DFT results

According to HSE06-D3(BJ)//r2SCAN+rVV10, (dimethylamino)dimethyl(3,3,3-trifluoropropyl)silane adsorbed on OH-terminated amorphous SiO2 (4.1 OH nm⁻²) (1.45 nm² cell) (remark: not checked against measurements; one patch of a glass that a learned potential made; the slab has a lower form) has an energy of molecular adsorption, with negative values meaning bound of -1.23 eV.